Compound & Symmetry & System & Functional & Remark & Result \\
\hline
m-hafnium oxide & - & Ru$_{\mathrm{Hf}}$, total magnetic moment 3 μB for q = +1 and 2 μB for q = 0 & HISS & the host also self-traps holes; such values missed their lab check & spectral width of the emission at T = 0 K (h⁺ capture, initial q = 0) 0.51 eV \\
wurtzite aluminum nitride & P6$_{3}$mc, No. 186 & Cd$_{\mathrm{Al}}$, total magnetic moment 2 μB for q = +1 and 1 μB for q = 0 & DD-r2SCAN & such values missed their lab check & PL band width W(0 K) for electron capture by the +1 state 0.46 eV \\
diamond (carbon) & - & Fe$_{\mathrm{C}}$, total magnetic moment 0 μB for q = 0 and 1 μB for q = -1 & hybrid DFT (HSE06) & such values missed their lab check & spectral width of the emission at T = 0 K (h⁺ capture, initial q = -1) 0.25 eV \\
β-Ga2O3 & C2/m & Ag on Ga's site, on the Ga site with 6 O neighbours at a mean 2.00 Å, net spin 1 μB at charge +1 and 2 μB at charge 0 & HISS & such values missed their lab check & PL band width W(0 K) for electron capture by the +1 state 0.61 eV \\
diamond cubic Si & Fd-3m & interstitial Ta, net spin 3 μB at charge +2 and 2 μB at charge +1 & HISS & the spin is unsure; such values missed their lab check & PL band width W(0 K) for electron capture by the +2 state 0.12 eV; spectral width of the emission at T = 0 K (h⁺ capture, initial q = +1) 0.12 eV \\
wurtzite GaN & P63mc & Ag on Ga's site, net spin 2 μB at charge 0 and 1 μB at charge -1 & DFT (r2SCAN) & such values missed their lab check & PL band width W(0 K) for electron capture by the 0 state 0.34 eV; spectral width of the emission at T = 0 K (h⁺ capture, initial q = -1) 0.32 eV \\
low quartz (silica) & - & Hf$_{\mathrm{Si}}$–V$_{\mathrm{O}}$, total magnetic moment 1 μB for q = +1 and 0 μB for q = 0 & HISS & one charge is never the lowest (negative U); such values missed their lab check & PL band width W(0 K) for electron capture by the +1 state 0.71 eV; spectral width of the emission at T = 0 K (h⁺ capture, initial q = 0) 0.68 eV \\
zinc-blende SiGe & F-43m & Ta on Si's site, an ordered alloy, net spin 0 μB at charge +1 and 1 μB at charge 0, in a metastable form at charge +1 & DD-r2SCAN & such values missed their lab check & PL band width W(0 K) for electron capture by the +1 state 0.06 eV \\
beta-Si3N4 & P63/m & Os on Si's site, net spin 0 μB at charge -2 and 1 μB at charge -3 & hybrid DFT (HSE06) & one charge is never the lowest (negative U); the spin is unsure; such values missed their lab check & PL band width W(0 K) for electron capture by the -2 state 0.49 eV; spectral width of the emission at T = 0 K (h⁺ capture, initial q = -3) 0.55 eV \\
4H-SiC & P63mc & Re on Si's site, on the quasi-cubic site of Si, net spin 2 μB at charge +1 and 1 μB at charge 0 & DD-r2SCAN & such values missed their lab check & PL band width W(0 K) for electron capture by the +1 state 0.29 eV; spectral width of the emission at T = 0 K (h⁺ capture, initial q = 0) 0.31 eV \\
IGZO (InGaZnO$_{4}$) & P2/m, No. 10 & Sn$_{\mathrm{Ga}}$–V$_{\mathrm{O}}$, no cation disorder, O site with first shell of 2 Ga + 2 Zn at mean distance 1.99 Å, net spin moment 1 μB in charge state +2 and 0 μB in charge state +1 & DD-r2SCAN & one charge is never the lowest (negative U); the pair isn't bound at some charges; such values missed their lab check & PL band width W(0 K) for electron capture by the +2 state 0.44 eV; spectral width of the emission at T = 0 K (h⁺ capture, initial q = +1) 0.43 eV \\
wurtzite ZnO & P63mc & N on O's site, net spin 2 μB at charge +1 and 1 μB at charge 0 & DD-r2SCAN & one charge is never the lowest (negative U); such values missed their lab check & PL band width W(0 K) for electron capture by the +1 state 0.46 eV \\
monoclinic zirconia & - & Si$_{\mathrm{Zr}}$, overall spin moment 1 μB when the defect charge is +1, 0 μB when it is 0, metastable arrangement when it is 0 & HISS & it has rearranged away from the named sites; such values missed their lab check & PL band width W(0 K) for electron capture by the +1 state 0.62 eV \\